First-principles data

[PBEsol on rescaled r2SCAN geometries] cubic Cu (Fm-3m), interstitial-interstitial B–H complex, 108-atom host supercell, solutes separated by 5.08 Å, no host atom adjacent to both, 6 copper atoms around B and 6 around H (remark: not checked against measurements; the lone B has another site of nearly the same energy): E_b (positive if bound) = -0.003 eV